{"compound": "film of Im-3m Na(110) on Fd-3m Mg₂GeO₄(110)", "method": "r²SCAN+rVV10", "remark": "this method failed a lab check: work of separation", "W_sep [J/m2]": 1.95}
{"compound": "film of P4/mmm Sr₂Nb₅O₉(001) on P2₁2₁2₁ KAs(001)", "method": "r²SCAN+rVV10", "remark": "this method failed a lab check: work of separation", "W_sep [J/m2]": 0.730}
{"compound": "Fm-3m Rh(110) on P-6m2 WC(10-10)", "method": "r²SCAN+rVV10", "W_sep [J/m2]": 4.67, "shortest film–substrate distance [Å]": 1.95, "junction contact potential [eV]": -0.798}
{"compound": "film of P6/mmm Li₃N(10-10) on F-43m GaP(110)", "method": "r²SCAN+rVV10", "W_sep [J/m2]": 1.25, "shortest film–substrate distance [Å]": 1.91, "interface dipole potential step ΔV [eV]": -1.57}